Computed values

Formula & Case & Theory & Kinetic energy of the struck atom (at 2.51 fs) [eV] & Kinetic energy of the struck atom (at 4.18 fs) [eV] & Kinetic energy of the struck atom (at 5.55 fs) [eV] & Kinetic energy of the struck atom (at 8.64 fs) [eV] & Kinetic energy of the struck atom (at 12.67 fs) [eV] & Kinetic energy of the struck atom (at 18.28 fs) [eV] \\
\hline
Al2O3 & recoiling O atom, corundum structure, bonded to 4 Al, 190-atom cell at 0 K, kicked about 3° off [11-20], 24° from pointing at a bonded neighbour, on a line that passes 0.2 Å from the O atom 4.8 Å ahead, one trajectory after a recoil of 42.8 eV & r²SCAN molecular dynamics & 37.43 & 25.04 & 17.70 & 17.59 & 13.81 & 9.00 \\